DFT results

BCSc2Ta in C2
functional: r2SCAN+D3(BJ)-ATM
volume: 15 Å³/atom